Relaxed structures from a DFT study of O2 adsorbed on amorphous Si3N4 with 4.3 F and 4.3 NH per nm²

They can include metastable forms and reference structures, such as a clean host or a free molecule. Learned potentials proposed many of the starting structures, and made any amorphous part.

A slab (F5H18N41O2Si31, net moment 2 μB), relaxed in r2SCAN+rVV10 with the first 39 atoms held:
97
Lattice="10.7284 0 0 0.5929 10.8538 0 0 0 26" pbc="T T F"
H 2.188 4.547 5
H 5.754 2.33 5.18
H 10.494 4.261 5.169
H 3.997 7.335 5.398
H 6.981 8.052 5.417
H 3.483 2.948 5.589
H 6.258 10.457 5.727
H 5.228 4.859 5.786
Si 1.007 4.577 5.898
H 1.956 8.568 6.009
H 10.335 1.802 6.179
N 3.734 6.919 6.282
Si 5.192 1.868 6.478
N 3.711 2.662 6.536
N 8.811 6.255 6.483
H 2.967 10.382 6.474
N 5.474 0.144 6.553
H 8.732 0.884 6.606
H 11.187 8.916 6.608
N 0.959 6.191 6.706
Si 7.428 7.49 6.714
N 8.138 0.096 6.828
Si 4.791 5.75 6.882
Si 2.231 7.385 6.867
N 10.335 8.554 7.019
N 1.193 3.546 7.276
Si 10.277 6.88 7.401
N 3.258 10.443 7.433
Si 10.619 2.415 7.501
N 6.178 6.616 7.522
Si 6.697 0.455 7.707
N 6.376 2.136 7.84
Si 2.889 3.427 7.774
Si 9.291 9.658 7.783
Si 8.696 4.95 7.914
N 7.897 8.588 7.904
N 9.094 3.269 7.985
N 3.942 4.813 8.137
N 2.371 7.853 8.543
Si 2.267 0.8 8.617
N 0.542 1.138 8.56
Si 3.482 9.263 8.638
Si 7.495 3.033 8.816
N 9.794 5.959 8.792
N 7.269 4.739 8.883
N 3.085 2.27 9.003
N 4.98 8.643 9.032
Si 6.64 8.917 9.038
Si 6.42 6.199 9.212
N 7.106 10.531 9.347
N 9.645 10.511 9.314
Si 3.925 5.096 9.827
N 3.424 10.567 9.809
Si 10.526 0.256 9.893
Si 1.955 7.072 10.11
N 7.058 7.578 10.069
N 5.008 6.293 10.239
N 2.298 5.342 10.285
N 7.787 2.45 10.419
Si 10.017 5.752 10.46
Si 8.428 10.327 10.517
Si 3.658 2.457 10.632
N 4.65 3.802 10.636
Si 4.686 7.945 10.637
N 0.958 9.68 10.623
N 11.095 7.056 10.744
N 10.497 4.111 10.832
N 3.024 8.001 11.143
N 4.748 1.268 11.22
Si 9.424 2.744 11.234
N 10.482 1.36 11.255
Si 1.43 4.245 11.348
Si 4.372 10.708 11.267
Si 10.635 8.567 11.442
N 8.953 8.858 11.378
Si 6.465 1.75 11.486
H 4.988 4.093 11.547
N 8.706 6.022 11.535
Si 7.919 7.51 11.507
N 2.21 2.711 11.57
N 5.269 9.272 11.621
N 7.378 0.384 11.888
Si 2.127 9.364 11.863
Si 1.272 1.4 12.212
H 8.634 5.405 12.334
N 2.928 10.843 12.315
H 5.502 9.119 12.594
F 6.309 2.777 12.691
F 8.976 3.044 12.731
F 1.404 4.94 12.785
F 7.031 7.557 12.837
H 8 10.769 12.78
N 0.858 8.786 12.881
O 4.522 5.357 13.543
H 0.961 8.099 13.614
F 0.798 1.782 13.67
O 4.224 6.51 13.729

A slab (F5H18N41O2Si31, net moment 2 μB), relaxed in r2SCAN+rVV10 with the first 39 atoms held:
97
Lattice="10.7284 0 0 0.5929 10.8538 0 0 0 26" pbc="T T F"
H 2.188 4.547 5
H 5.754 2.33 5.18
H 10.494 4.261 5.169
H 3.997 7.335 5.398
H 6.981 8.052 5.417
H 3.483 2.948 5.589
H 6.258 10.457 5.727
H 5.228 4.859 5.786
Si 1.007 4.577 5.898
H 1.956 8.568 6.009
H 10.335 1.802 6.179
N 3.734 6.919 6.282
Si 5.192 1.868 6.478
N 3.711 2.662 6.536
N 8.811 6.255 6.483
H 2.967 10.382 6.474
N 5.474 0.144 6.553
H 8.732 0.884 6.606
H 11.187 8.916 6.608
N 0.959 6.191 6.706
Si 7.428 7.49 6.714
N 8.138 0.096 6.828
Si 4.791 5.75 6.882
Si 2.231 7.385 6.867
N 10.335 8.554 7.019
N 1.193 3.546 7.276
Si 10.277 6.88 7.401
N 3.258 10.443 7.433
Si 10.619 2.415 7.501
N 6.178 6.616 7.522
Si 6.697 0.455 7.707
N 6.376 2.136 7.84
Si 2.889 3.427 7.774
Si 9.291 9.658 7.783
Si 8.696 4.95 7.914
N 7.897 8.588 7.904
N 9.094 3.269 7.985
N 3.942 4.813 8.137
N 2.371 7.853 8.543
Si 2.267 0.8 8.617
N 0.543 1.139 8.56
Si 3.482 9.263 8.637
Si 7.495 3.033 8.816
N 9.794 5.959 8.792
N 7.269 4.739 8.883
N 3.085 2.27 9.002
N 4.98 8.642 9.03
Si 6.64 8.917 9.038
Si 6.419 6.198 9.211
N 7.106 10.531 9.347
N 9.645 10.513 9.313
Si 3.922 5.097 9.827
N 3.424 10.566 9.809
Si 10.527 0.255 9.893
Si 1.954 7.072 10.111
N 7.057 7.578 10.069
N 5.007 6.293 10.238
N 2.295 5.341 10.282
N 7.786 2.449 10.419
Si 10.017 5.752 10.46
Si 8.428 10.328 10.517
Si 3.657 2.458 10.632
N 4.644 3.805 10.642
Si 4.687 7.945 10.637
N 0.959 9.679 10.62
N 11.095 7.056 10.744
N 10.495 4.11 10.831
N 3.026 7.997 11.147
N 4.748 1.269 11.214
Si 9.423 2.743 11.234
N 10.481 1.359 11.255
Si 1.428 4.244 11.346
Si 4.374 10.708 11.265
Si 10.635 8.568 11.441
N 8.953 8.859 11.376
Si 6.464 1.747 11.485
N 8.705 6.022 11.536
Si 7.918 7.511 11.507
N 2.208 2.709 11.569
H 4.986 4.093 11.553
N 5.271 9.273 11.618
N 7.378 0.384 11.889
Si 2.127 9.363 11.861
Si 1.271 1.399 12.212
H 8.636 5.407 12.335
N 2.927 10.843 12.313
H 5.516 9.13 12.589
F 6.307 2.775 12.69
F 8.975 3.044 12.732
F 1.401 4.936 12.784
F 7.032 7.562 12.837
H 7.982 10.762 12.778
N 0.857 8.789 12.88
H 0.958 8.104 13.615
F 0.801 1.779 13.671
O 4.988 0.451 14.355
O 4.284 1.381 14.659

A slab (F5H18N41O2Si31), relaxed in r2SCAN+rVV10 with the first 39 atoms held:
97
Lattice="10.7284 0 0 0.5929 10.8538 0 0 0 26" pbc="T T F"
H 2.188 4.547 5
H 5.754 2.33 5.18
H 10.494 4.261 5.169
H 3.997 7.335 5.398
H 6.981 8.052 5.417
H 3.483 2.948 5.589
H 6.258 10.457 5.727
H 5.228 4.859 5.786
Si 1.007 4.577 5.898
H 1.956 8.568 6.009
H 10.335 1.802 6.179
N 3.734 6.919 6.282
Si 5.192 1.868 6.478
N 3.711 2.662 6.536
N 8.811 6.255 6.483
H 2.967 10.382 6.474
N 5.474 0.144 6.553
H 8.732 0.884 6.606
H 11.187 8.916 6.608
N 0.959 6.191 6.706
Si 7.428 7.49 6.714
N 8.138 0.096 6.828
Si 4.791 5.75 6.882
Si 2.231 7.385 6.867
N 10.335 8.554 7.019
N 1.193 3.546 7.276
Si 10.277 6.88 7.401
N 3.258 10.443 7.433
Si 10.619 2.415 7.501
N 6.178 6.616 7.522
Si 6.697 0.455 7.707
N 6.376 2.136 7.84
Si 2.889 3.427 7.774
Si 9.291 9.658 7.783
Si 8.696 4.95 7.914
N 7.897 8.588 7.904
N 9.094 3.269 7.985
N 3.942 4.813 8.137
N 2.371 7.853 8.543
Si 2.241 0.8 8.617
N 0.525 1.115 8.594
Si 3.473 9.264 8.632
Si 7.499 3.034 8.81
N 9.792 5.969 8.795
N 7.263 4.737 8.872
N 3.078 2.266 9
N 4.98 8.677 9.021
Si 6.642 8.917 9.027
Si 6.402 6.187 9.202
N 7.127 10.534 9.33
N 9.708 10.438 9.351
Si 3.901 5.117 9.822
N 3.359 10.552 9.82
Si 10.549 0.213 10.007
Si 1.941 7.105 10.122
N 7.013 7.569 10.055
N 4.986 6.308 10.216
N 2.282 5.377 10.283
N 7.811 2.454 10.407
Si 10.008 5.771 10.465
Si 8.422 10.326 10.508
Si 3.669 2.486 10.618
N 4.648 3.835 10.626
Si 4.702 7.958 10.62
N 10.502 4.138 10.835
N 11.085 7.09 10.758
N 0.871 9.687 11.046
N 3.032 8.028 11.112
N 4.786 1.294 11.153
Si 9.442 2.772 11.233
Si 4.406 10.751 11.229
N 10.52 1.406 11.273
N 8.836 8.851 11.329
Si 1.432 4.285 11.357
Si 6.495 1.77 11.471
H 4.981 4.121 11.54
N 8.666 6.013 11.511
Si 7.848 7.488 11.506
N 2.236 2.766 11.569
Si 10.479 8.483 11.568
N 5.264 9.298 11.607
N 7.405 0.406 11.879
Si 2.298 9.393 11.964
Si 1.318 1.457 12.215
N 2.421 0.094 12.3
H 8.712 5.486 12.375
H 5.493 9.154 12.583
F 6.31 2.796 12.669
F 8.978 3.057 12.726
F 1.393 4.954 12.796
F 6.938 7.501 12.815
H 7.976 10.761 12.756
O 10.439 8.238 13.201
O 1.164 7.752 13.631
N 1.981 8.806 13.575
F 0.844 1.788 13.686
H 1.85 9.44 14.362

A slab (F5H18N41O2Si31, net moment 2 μB), relaxed in r2SCAN+rVV10 with the first 39 atoms held:
97
Lattice="10.7284 0 0 0.5929 10.8538 0 0 0 26" pbc="T T F"
H 2.188 4.547 5
H 5.754 2.33 5.18
H 10.494 4.261 5.169
H 3.997 7.335 5.398
H 6.981 8.052 5.417
H 3.483 2.948 5.589
H 6.258 10.457 5.727
H 5.228 4.859 5.786
Si 1.007 4.577 5.898
H 1.956 8.568 6.009
H 10.335 1.802 6.179
N 3.734 6.919 6.282
Si 5.192 1.868 6.478
N 3.711 2.662 6.536
N 8.811 6.255 6.483
H 2.967 10.382 6.474
N 5.474 0.144 6.553
H 8.732 0.884 6.606
H 11.187 8.916 6.608
N 0.959 6.191 6.706
Si 7.428 7.49 6.714
N 8.138 0.096 6.828
Si 4.791 5.75 6.882
Si 2.231 7.385 6.867
N 10.335 8.554 7.019
N 1.193 3.546 7.276
Si 10.277 6.88 7.401
N 3.258 10.443 7.433
Si 10.619 2.415 7.501
N 6.178 6.616 7.522
Si 6.697 0.455 7.707
N 6.376 2.136 7.84
Si 2.889 3.427 7.774
Si 9.291 9.658 7.783
Si 8.696 4.95 7.914
N 7.897 8.588 7.904
N 9.094 3.269 7.985
N 3.942 4.813 8.137
N 2.371 7.853 8.543
Si 2.267 0.8 8.617
N 0.542 1.138 8.56
Si 3.482 9.263 8.638
Si 7.495 3.033 8.816
N 9.794 5.959 8.792
N 7.269 4.739 8.883
N 3.085 2.27 9.002
N 4.98 8.643 9.032
Si 6.64 8.917 9.038
Si 6.42 6.199 9.212
N 7.106 10.531 9.348
N 9.645 10.511 9.314
Si 3.925 5.096 9.827
N 3.424 10.567 9.809
Si 10.526 0.256 9.894
Si 1.955 7.072 10.11
N 7.058 7.578 10.069
N 5.008 6.293 10.239
N 2.298 5.342 10.285
N 7.787 2.45 10.419
Si 10.017 5.752 10.46
Si 8.428 10.327 10.518
Si 3.658 2.457 10.632
N 4.65 3.801 10.636
Si 4.686 7.945 10.637
N 0.958 9.68 10.623
N 11.095 7.056 10.744
N 10.497 4.111 10.832
N 3.024 8.001 11.143
N 4.748 1.268 11.22
Si 9.424 2.744 11.234
N 10.482 1.36 11.255
Si 1.43 4.245 11.348
Si 4.372 10.708 11.267
Si 10.635 8.567 11.443
N 8.952 8.858 11.378
Si 6.465 1.75 11.486
H 4.988 4.092 11.547
N 8.706 6.022 11.535
Si 7.918 7.509 11.508
N 2.21 2.711 11.57
N 5.269 9.272 11.621
N 7.378 0.384 11.889
Si 2.127 9.364 11.863
Si 1.272 1.4 12.212
H 8.634 5.405 12.334
N 2.928 10.843 12.315
H 5.502 9.119 12.594
F 6.309 2.777 12.691
F 8.976 3.044 12.732
F 1.403 4.939 12.786
F 7.03 7.557 12.837
H 8 10.769 12.78
N 0.858 8.786 12.881
O 4.501 5.335 13.534
H 0.962 8.098 13.614
F 0.798 1.782 13.67
O 4.202 6.487 13.724
